First-principles data

According to a collision-limit estimate on PBE0-D3(BJ), the gas-phase reaction ScCl3 → ScCl2 + Cl (remark: not checked against measurements) has a log10 of the upper-bound first-order rate constant (s⁻¹) in the high-pressure limit at 200 °C of -37.3, a log10 of the upper-bound first-order rate constant (s⁻¹) in the high-pressure limit at 300 °C of -27.8 and a log10 of the upper-bound first-order rate constant (s⁻¹) in the high-pressure limit at 400 °C of -21.2. According to r²SCAN+rVV10, the removal of one surface atom as SiF2(g) on (2×1)-reconstructed Si(100) with one Cl on every dimer atom after Cl→F exchange of 5.1 per nm² (1.18 nm^2 surface supercell) (remark: not checked against measurements; an upper bound) has a removal energy of the most easily removed site found, with surface species providing any ligands of 4.94 eV.